Calculated properties

We ran DFT (r2SCAN) on a (01-11)-oriented Sr9Sn3N2 surface (space group P-3m1) and found that its workfunction is 2.62 eV. We ran r²SCAN+rVV10 on the (01-13) surface of CaAg6Ge2 (space group P-3m1) and found that its workfunction is 4.09 eV. We ran DFT (r2SCAN) on a (130)-oriented Ni4GaGe3 surface (space group Pmc21) (spin-restricted) and found that its workfunction is 4.60 eV. When a (11-1)-oriented Ba4GaO surface (space group P21/m) is calculated with DFT (r2SCAN), the workfunction is 2.22 eV. We ran DFT-LDA on a (210)-oriented Ti2NbBi surface (space group P42/mmc) and found that its workfunction is 4.16 eV. When a (010)-oriented YTe5 surface (space group Cmcm) is calculated with r²SCAN+D4, the workfunction is 5.34 eV. When the (110) surface of Mg4CuIn3 (space group P4/mmm) is calculated with DFT (r2SCAN), the workfunction is 3.98 eV. When a (01-15)-oriented Li4Sn surface (space group R-3m) is calculated with DFT (r2SCAN), the workfunction is 3.08 eV. We ran DFT (r2SCAN) on a (001)-oriented Ti2NbSb surface (space group P4/mmm) and found that its workfunction is 4.95 eV. We ran DFT (r2SCAN) on a (10-12)-oriented HfTiB4 surface (space group P6/mmm) and found that its workfunction is 4.36 eV. We ran DFT (r2SCAN) on a (0001)-oriented TbZrB4 surface (space group P6/mmm) and found that its workfunction is 3.01 eV. When a (010)-oriented Hf2ZnN surface (space group Cmcm) is calculated with DFT (r2SCAN), the workfunction is 4.65 eV. When a (100)-oriented TbOsB2 surface (space group Pnma) is calculated with DFT (r2SCAN), the workfunction is 2.77 eV. When a (131)-oriented Fe5B6 surface (space group Cmmm) is calculated with DFT (r2SCAN), the workfunction is 4.98 eV. We ran DFT (r2SCAN) on a (111)-oriented V3Zn surface (space group Pm-3n) and found that its workfunction is 4.00 eV. When a (100)-oriented CoAl6 surface (space group Cmcm) (spin-restricted) is calculated with DFT (r2SCAN), the workfunction is 4.23 eV. When the (11-20) surface of ThNbSi3 (space group P63/mmc) is calculated with DFT (r2SCAN), the workfunction is 4.30 eV. We ran DFT (r2SCAN) on the (010) surface of CaAuSn (space group Imm2) and found that its workfunction is 2.47 eV. We ran r²SCAN+rVV10 on the (221) surface of Ta2MnB2 (space group P4/mbm) and found that its workfunction is 4.32 eV. We ran DFT (r2SCAN) on a (20-1)-oriented LaMg3Ga2 surface (space group C2/m) and found that its workfunction is 3.14 eV. When a (10-10)-oriented Y3Pd2In3 surface (space group P-62m) is calculated with DFT (r2SCAN), the workfunction is 3.82 eV. When a (10-1)-oriented MnAu3Al surface (space group P21/m) is calculated with DFT (r2SCAN), the workfunction is 4.49 eV. We ran DFT (r2SCAN) on a (510)-oriented Zr3P surface (space group P42/n) and found that its workfunction is 3.40 eV. When a (11-20)-oriented Sc3PtCu2 surface (space group P-3m1) is calculated with DFT (r2SCAN), the workfunction is 3.58 eV.